First-principles data

eulytine (bismuth orthosilicate), Hg-on-Bi substitution, 1 in 8 | HSE06 (remark: doubtful: it includes the strain energy of another functional's geometry) | substitution energy 4.97 eV
rhombohedral SrAg6F8 in R-3, #148, Cl-on-F substitution (7-fold site), 1 in 24 | PBEsol | substitution energy 0.93 eV
tetragonal tin(IV) sulfide (SnS2) in I41/amd, #141, Be-on-Sn substitution, 1 in 8 | PET-OMat-S (machine-learned potential) | substitution energy 1.36 eV
cubic TaCo2Al in Fm-3m, #225, Ga-on-Co substitution, 1 in 16 | r2SCAN | substitution energy 1.41 eV
hexagonal URhAl in P-62m, #189, Ni-on-Rh substitution (next to 6 Al and 3 U), 1 in 9 | PBEsol | substitution energy 0.84 eV
trigonal Ag6Mo2O7F3Cl in P3m1, #156, N-on-O substitution (site 2 of 3), 1 in 14 | PBEsol | substitution energy 3.70 eV
tetragonal SrAuIn2Ge in I4mm, #107, Y-on-Sr substitution, 1 in 5 | PBEsol | substitution energy 0.68 eV
monoclinic GaAl3Sb4 in Cc, #9, Mg-on-Al substitution (site 1 of 3), 1 in 12 | LDA | substitution energy 0.46 eV
tetragonal Ca2Pd3AuAl4 in P-4m2, #115, Zr-on-Ca substitution, 1 in 8 | TM (remark: doubtful: it includes the strain energy of another functional's geometry) | substitution energy 0.33 eV
L12 titanium trialuminide in Pm-3m, #221, Cu-on-Ti substitution, 1 in 8 | r2SCAN+rVV10 | substitution energy 1.78 eV
triclinic La2W2O9 in P-1, #2, Ge-on-W substitution (5-fold site), 1 in 4 | r2SCAN+rVV10 (remark: doubtful: it includes the strain energy of another functional's geometry) | substitution energy 6.23 eV
tetragonal magnesium germanium arsenide (MgGeAs2) in I-42d, #122, Mo-on-Ge substitution, 1 in 8 | PBEsol | substitution energy 1.75 eV
K2Li2SSe in P4mm, As substituting for S, 1 in 4 | PBEsol | substitution energy 3.12 eV
TaMnB4 in P6/mmm, Cu substituting for Mn, 1 in 8 | LDA (remark: doubtful: it includes the strain energy of another functional's geometry) | substitution energy 2.01 eV
orthorhombic pentaniobium trisilicide (Nb5Si3) in Fmmm, #69, Bi-on-Si substitution (site 3 of 3), 1 in 12 | r2SCAN+SOC (remark: doubtful: it includes the strain energy of another functional's geometry) | substitution energy 4.50 eV
SnGe5SeTe5 in Pm, Bi substituting for Sn, 1 in 4 | PBEsol (remark: doubtful) | substitution energy 0.71 eV
tetragonal CaRu2As2 in I4/mmm, #139, Ge-on-As substitution, 1 in 10 | r2SCAN | substitution energy 0.18 eV
orthorhombic Si2CN4 in Aea2, #41, Ge-on-C substitution, 1 in 4 | LDA (remark: doubtful: it includes the strain energy of another functional's geometry) | substitution energy 2.39 eV
tetragonal dimanganese boride (Mn2B) in I4/mcm, #140, Co-on-Mn substitution, 1 in 16 | OFR2 (remark: doubtful: it includes the strain energy of another functional's geometry) | substitution energy 0.04 eV
orthorhombic Ti2TaMoCo8 in Pmm2, #25, Hf-on-Ti substitution (next to 12 Co, 2 Ta and 2 Ti), 1 in 4 | SevenNet-l3i5 (machine-learned potential) | substitution energy -0.18 eV
Ba4Se2IBr in P2/m, Te substituting for Se (site 2 of 2), 1 in 8 | r2SCAN+D3(BJ)-ATM | substitution energy 0.75 eV
rhombohedral La2PtAl3 in R-3m, #166, Zn-on-Al substitution, 1 in 12 | r2SCAN | substitution energy 0.37 eV
hexagonal yttrium disilicide (YSi2) in P6/mmm, #191, Li-on-Si substitution, 1 in 16 | r2SCAN+D3(BJ) | substitution energy -1.12 eV
CsCaHF2 in P4/mmm, Bi substituting for Ca, 1 in 6 | PBEsol | substitution energy 6.16 eV